Computed values

B<sub>9</sub>C<sub>2</sub>N<sub>9</sub> (P-6m2, No. 187) by r²SCAN+rVV10 -> modulus of rigidity (G) 103 GPa, E-modulus 251 GPa
MnHf<sub>3</sub>Se<sub>7</sub> (R-3, No. 148) by r²SCAN+rVV10 -> modulus of rigidity (G) 19 GPa, E-modulus 51 GPa
MoSnSb (P4/mbm) by r2SCAN -> modulus of rigidity (G) 64 GPa, E-modulus 165 GPa
VCoPt<sub>2</sub> (I4/mmm, No. 139) by r2SCAN -> modulus of rigidity (G) 89 GPa, E-modulus 235 GPa
LaPt (P6<sub>3</sub>/mmc, No. 194) by PBEsol -> modulus of rigidity (G) 25 GPa, E-modulus 70 GPa
LaNiO<sub>3</sub> (P2<sub>1</sub>/m, No. 11) by r2SCAN -> modulus of rigidity (G) 81 GPa, E-modulus 207 GPa
TiGe2O6 (P42/mnm) by r2SCAN -> modulus of rigidity (G) 137 GPa, E-modulus 347 GPa
MnBe<sub>2</sub>P<sub>2</sub> (Pnnm, No. 58) by r2SCAN -> modulus of rigidity (G) 66 GPa, E-modulus 156 GPa
Ta<sub>7</sub>Al (Im-3m, No. 229) by PBEsol -> modulus of rigidity (G) 61 GPa, E-modulus 166 GPa
MnAu<sub>3</sub>Sn<sub>4</sub> (P3m1, No. 156) by r2SCAN -> modulus of rigidity (G) 16 GPa, E-modulus 45 GPa
Ru<sub>4</sub>TeSe<sub>7</sub> (P2<sub>1</sub>, No. 4) by r²SCAN+rVV10 -> modulus of rigidity (G) 101 GPa, E-modulus 247 GPa
Hf<sub>5</sub>O<sub>9</sub>S (P2<sub>1</sub>/c, No. 14) by r2SCAN -> modulus of rigidity (G) 85 GPa, E-modulus 224 GPa
Ag<sub>3</sub>Nb<sub>4</sub>O<sub>12</sub> (P-1, No. 2) by r2SCAN -> modulus of rigidity (G) 26 GPa, E-modulus 71 GPa
SrZnAs2 (P21/m) by r²SCAN+rVV10 -> modulus of rigidity (G) 34 GPa, E-modulus 84 GPa
BaNb<sub>2</sub>O<sub>5</sub> (Cmmm, No. 65) by r2SCAN -> modulus of rigidity (G) 101 GPa, E-modulus 259 GPa
Mg<sub>5</sub>Zn<sub>2</sub>AlSbTe<sub>7</sub> (Pmm2, No. 25) by r²SCAN+rVV10 -> modulus of rigidity (G) 17 GPa, E-modulus 45 GPa
Hf3W2(PO4)6 (R3) by r²SCAN+U -> modulus of rigidity (G) 50 GPa, E-modulus 131 GPa
SmPd2Pb (Fm-3m) by r2SCAN -> modulus of rigidity (G) 16 GPa, E-modulus 46 GPa
La<sub>2</sub>Pd<sub>3</sub>Ga<sub>2</sub> (Cmcm, No. 63) by r2SCAN -> modulus of rigidity (G) 16 GPa, E-modulus 45 GPa
Hf5Ge4 (Pnma) by r2SCAN -> modulus of rigidity (G) 80 GPa, E-modulus 201 GPa
BaCuSi (P2<sub>1</sub>3, No. 198) by r2SCAN -> modulus of rigidity (G) 26 GPa, E-modulus 67 GPa
Zr3Al (P63/mmc) by r2SCAN -> modulus of rigidity (G) 48 GPa, E-modulus 125 GPa; vs experiment: Zr3Al (L1_2, Pm-3m): Young's modulus 135 GPa
Cs<sub>2</sub>Rh<sub>2</sub>Cu<sub>4</sub>As<sub>5</sub> (I4/mmm, No. 139) by r2SCAN -> modulus of rigidity (G) 25 GPa, E-modulus 63 GPa
OsIr<sub>2</sub> (P3<sub>1</sub>12, No. 151) by r²SCAN+rVV10 -> modulus of rigidity (G) 271 GPa, E-modulus 665 GPa